Task: estimate the DFT (r2SCAN) result for MnCu2P2 [P-3m1, trigonal].
Answer: largest site-resolved magnetic moment 3.76 μ_B, μ0M 0.55 T, absolute spin polarisation at the Fermi level 47 % and energy advantage of parallel spin alignment over the best alternative arrangement 82 meV per magnetic atom

Task: estimate the DFT (r2SCAN) result for Yb7LuPd8 [Pm-3m, cubic] (remark: the magnetic order is undecided).
Answer: largest site-resolved magnetic moment 0.34 μ_B, μ0M 0.01 T, absolute spin polarisation at the Fermi level 10 % and energy advantage of parallel spin alignment over the best alternative arrangement -3 meV per magnetic atom